Computed values

With r2SCAN meta-GGA, we obtain for HfNF (P21/c) (at 300 kelvin) a lattice thermal conductivity within one 100 nm grain (a) of 2.5 W/(m K), a lattice thermal conductivity within one 100 nm grain (b) of 5.7 W/(m K) and a lattice thermal conductivity within one 100 nm grain (c) of 6.9 W/(m K).